First-principles data

According to DFT-r2SCAN, C<sub>5</sub>OsSe<sub>5</sub> [C2/c, no. 15] has a directional harmonic mean hole mass ⟨1/m<sub>h</sub>*⟩⁻¹ of 1.080 m₀.

According to DFT-HSE06, TiRhAuSn [F-43m, no. 216] has an average volume per atom of 16.8 A^3/atom.

At the SG4 level, ordered Ba<sub>0.5</sub>Sr<sub>0.5</sub>Al<sub>2</sub>O<sub>4</sub> [P-31m, no. 162] shows a lowest zone-center optical phonon frequency (negative if imaginary) of 80.58 cm-1.

According to DFT-r2SCAN, SnPbGe<sub>4</sub>Si<sub>10</sub> [Amm2, no. 38] ((010) plane strained biaxially by +0.75%) (remark: doubtful) has a CBM effective mass of 0.24 m₀.